DFT results

DFT (r2SCAN) gives a (1 1 2) slab of Cu₃TeS₂ (space group Imm2, No. 44) a surface energy of 0.46 J m-2.

DFT (PBEsol) gives a (0001) slab of CuPdTe₂ (space group P3̄m1, No. 164) a surface energy of 0.44 J m-2.